fourth transition state in the aqueous oxidation of the Ga-As bond of Ga(OH)2(H2O)-AsH2 (a cluster model of GaAs) by HO2⁻, 3 further explicit waters, etchant at 1 mol/L, multistep oxidation; at this point: Ga-As breaks and 2 H transfers
functional: ωB97M-V/SMD//B3LYP-D4
Ga(central)–As(leaving) Wiberg index: 0.57
IAO charge on the central Ga atom: 1.14 e
leaving-arsenic IAO charge: 0.79 e